Computed values

| formula | theory | remark | ΔEel for the reaction [eV] | Gibbs free energy of reaction at 200 °C and 1 bar partial pressure of each gas [eV] | Gibbs free energy of reaction at 300 °C and 1 bar partial pressure of each gas [eV] | Gibbs free energy of reaction at 400 °C and 1 bar partial pressure of each gas [eV] |
|---|---|---|---|---|---|---|
| reaction Co(CO)3(NO)(g) + Al(CH3)3(g) → CoAl(s) + HCN(g) + 4 CO(g) + 2 H2(g) + CH4(g) | r²SCAN+rVV10//rev-vdW-DF2 | this method missed its lab check, putting depositions too far uphill | 2.56 | -1.50 | -2.23 | -2.95 |
| reaction 5/2 [AlCl3]2(g) + TiF4(g) + 7/2 H2(g) → TiAl(s) + 4 AlCl2F(g) + 7 HCl(g) | optB88-vdW//rev-vdW-DF2 | this method missed its lab check, putting depositions too far uphill | 10.61 | 7.37 | 6.73 | 6.09 |
| the reaction 4 Zn(C2H5)2(g) + 2 MoOCl3(g) → Mo(s) + MoO2Cl2(g) + 4 Zn(C2H5)Cl(g) + 4 C2H4(g) + 2 H2(g) | optB88-vdW//rev-vdW-DF2 | this method missed its lab check, putting depositions too far uphill | -0.12 | -3.60 | -4.21 | -4.81 |
| the reaction RhCl(CO)2(g) → Rh(s) + 1/2 Cl2(g) + 2 CO(g) | RPBE//rev-vdW-DF2 | this method missed its lab check, putting depositions too far uphill | 1.70 | 0.77 | 0.59 | 0.42 |